Q: What does DFT (PBEsol) give for Zn on Zr's site at the prismatic ⟨a⟩ edge dislocation in Zr (P63/mmc) (Burgers vector 1/3⟨11-20⟩, line along [0001], glide plane (1-100), one defect per 10.2 Å of line)?
A: The nearest-neighbor distance of Zn at the dislocation core is 2.78 Å, the Löwdin charge on Zn at the dislocation core is 1.03 e, the separation between the most favourable binding site and the centre of the dislocation core is 1.7 Å and the excess Voronoi cell volume at its preferred segregation site in the solute-free core is -4.2 %.

Q: What does DFT (PBEsol) give for substitutional Zn on the Ta site at the 1/2⟨111⟩ edge dislocation in Ta (tantalum) (Im-3m, cubic) (b = 1/2⟨111⟩, line direction ⟨112⟩, slip plane (110), defect spacing of 8.0 Å along the line)?
A: The bulk value of the shortest Zn bond length is 2.84 Å and the q_Löwdin(Zn), bulk is 1.12 e.

Task: estimate the r2SCAN meta-GGA result for Zn dopant on the Ga sublattice at the P-core Lomer dislocation (pure edge) in GaP (gallium phosphide) (F-43m, cubic) (Burgers vector 1/2⟨110⟩, line along ⟨110⟩, glide plane (001), core structure: 5/7 ring, one defect per 15.4 Å of line) (remark: the crystal between the cell's cores is strongly sheared).
Answer: shortest bond length of Zn at the dislocation core in the -1 charge state 2.40 Å, Löwdin charge on Zn at the dislocation core in charge state -1 1.24 e, distance of the lowest-energy site from the dislocation core centre, charge state -1 3.5 Å and percentage excess in Voronoi volume, in the pristine core, at its preferred site in charge state -1 18.0 %

Q: What does r2SCAN meta-GGA give for interstitial Zn at a vacancy Frank partial dislocation in Si (silicon) (Fd-3m, cubic) (Burgers vector 1/3⟨111⟩, line along ⟨110⟩, fault plane (111), core structure: 5/7 ring, with every atom fourfold, one defect per 15.4 Å of line)?
A: The shortest interatomic distance from Zn in the bulk crystal (charge state +1) is 2.46 Å, the Lowdin charge of Zn, bulk defect in charge state +1 is 1.24 e and the Hirshfeld magnetic moment of Zn in the bulk in charge state +1 is 0.15 Bohr magnetons.